formula, symmetry, system, method, workfunction [eV]
(010)-oriented Ni₂CaP₄ surface, #70, 6.9 Å slab, DFT-PBEsol, 3.98